Computed values

Calculations on molybdenum dibromide (MoBr2) [Cmce, no. 64] with rev-vdW-DF2 yield a d_min(Br-Mo) of 2.565 Å and a d_min(Mo-Mo) of 2.627 Å.